DFT results

Crystal  System  Functional  Remark  Distance from the attacked Si to the molecule's Br [Å]
hydrogenated amorphous silicon carbon nitride (SiCN:H) with 21 at.% H (model composition Si₄₆N₃₂C₂₆H₂₈)  reaction Si-H + HBr → Si-Br + H2 of one molecule with one Si-H bond, at one 1.49 Å bond picked as typical, with the attacked Si bonded to 1 H, 1 N and 2 C, and the leaving H to 1 Si, in the product  r2SCAN+rVV10  the glass is a bond-switching model  2.22